Computed values

Compound, Case, Functional, Remark, (+/-) charge transition level below the CBM [eV]
F on O's site in amorphous InGaZnO4, "at an O site originally bonded to Ga at 1.85 Å, Zn at 2.05 Å, In at 2.16 Å, In at 2.55 Å", r2SCAN meta-GGA, a learned potential made the glass; not checked against measurements; one site in one model; in a larger cell the conduction band may take its electrons, -0.85